Computed values

formula  symmetry  experiment  method  result
GaAgSr2I  R3m, No. 160  -  GGA-PBEsol  ρ 5.15 g/cm³; DOS at the Fermi level 0.55 per eV per atom
ScOCl  Pmmn, No. 59  -  vdW-DF3-opt2  ρ 2.91 g/cm³; E_hull (compound itself excluded from the hull) 19 meV per atom
Na2KCsTe2  P4mm, No. 99  -  r2SCAN+rVV10  ρ 3.51 g/cm³; E_hull (compound itself excluded from the hull) 22 meV per atom; atomisation energy per atom 2.70 eV per atom
TiTlOF3  Pmm2, No. 25  -  r²SCAN  ρ 5.67 g/cm³; atomisation energy per atom 5.06 eV per atom
YPt5P  P4/mmm  -  r²SCAN  ρ 15.82 g/cm³; DOS at the Fermi level 0.22 per eV per atom
Ba4AgPbP  I212121  -  r²SCAN  ρ 5.44 g/cm³; E_hull (compound itself excluded from the hull) 96 meV per atom; atomisation energy per atom 3.19 eV per atom
Cs2KInCl6  Fm-3m  -  r2SCAN+rVV10  ρ 3.28 g/cm³; E_hull (compound itself excluded from the hull) -1 meV per atom; atomisation energy per atom 3.36 eV per atom
AlNb2B2  Cmmm, No. 65  -  r²SCAN  ρ 6.44 g/cm³; atomisation energy per atom 6.34 eV per atom; DOS at the Fermi level 0.678 per eV per atom
RuYAsO  P4/nmm, No. 129  -  r²SCAN  ρ 7.14 g/cm³; E_hull (compound itself excluded from the hull) -31 meV per atom; atomisation energy per atom 6.09 eV per atom; DOS at the Fermi level 0.24 per eV per atom
LuLaTe4  P4mm, No. 99  -  r2SCAN+rVV10  ρ 7.65 g/cm³; E_hull (compound itself excluded from the hull) 86 meV per atom; atomisation energy per atom 4.53 eV per atom; DOS at the Fermi level 0.16 per eV per atom
tetragonal AuCsI3  -  -  r²SCAN  ρ 5.51 g/cm³; E_hull (compound itself excluded from the hull) -48 meV per atom; atomisation energy per atom 2.42 eV per atom
K3BiS3  P213  -  GGA-PBEsol  ρ 3.42 g/cm³
Y2C2HBr  Cm, No. 8  -  r2SCAN+rVV10  ρ 4.59 g/cm³; E_hull (compound itself excluded from the hull) 74 meV per atom; atomisation energy per atom 5.55 eV per atom; DOS at the Fermi level 0.32 per eV per atom
K2BrCl5  R-3m, No. 166  -  r2SCAN+rVV10  ρ 2.60 g/cm³; E_hull (compound itself excluded from the hull) 38 meV per atom; atomisation energy per atom 2.47 eV per atom
LiBeAs  P4/nmm  density = 3.41 g/cm³ (ZrSiS type, single crystal)  rev-vdW-DF2  ρ 3.51 g/cm³; E_hull (compound itself excluded from the hull) -116 meV per atom
Ru2SrP2  I4/mmm, No. 139  -  r²SCAN  ρ 6.33 g/cm³; E_hull (compound itself excluded from the hull) -217 meV per atom; DOS at the Fermi level 0.31 per eV per atom
CuPtTi  I4mm, No. 107  -  r²SCAN  ρ 11.80 g/cm³; E_hull (compound itself excluded from the hull) -18 meV per atom; atomisation energy per atom 5.44 eV per atom; DOS at the Fermi level 0.48 per eV per atom
PtTaSi  Pnma, No. 62  -  r²SCAN  ρ 14.84 g/cm³; E_hull (compound itself excluded from the hull) -32 meV per atom; atomisation energy per atom 6.82 eV per atom; DOS at the Fermi level 0.48 per eV per atom
SmSI  R-3m, No. 166  density = 5.27 g/cm³ (rhombohedral, X-ray density)  r2SCAN+rVV10  ρ 5.25 g/cm³; E_hull (compound itself excluded from the hull) -6 meV per atom
Pd6As  P4/mmm  -  r²SCAN  ρ 10.84 g/cm³; E_hull (compound itself excluded from the hull) 9 meV per atom; atomisation energy per atom 4.15 eV per atom; DOS at the Fermi level 0.57 per eV per atom
NaAgO2  Pnma  -  r2SCAN+rVV10  ρ 5.39 g/cm³; atomisation energy per atom 3.30 eV per atom
AgCO2  P21/c, No. 14  -  r2SCAN+D4  ρ 5.34 g/cm³; E_hull (compound itself excluded from the hull) 177 meV per atom
Zn4TeCl6  F-43m, No. 216  -  r²SCAN  ρ 2.78 g/cm³; E_hull (compound itself excluded from the hull) 10 meV per atom; atomisation energy per atom 2.67 eV per atom
Th2PaPt4  I-42d  -  r²SCAN  ρ 15.21 g/cm³; E_hull (compound itself excluded from the hull) 63 meV per atom; atomisation energy per atom 7.03 eV per atom; DOS at the Fermi level 1.01 per eV per atom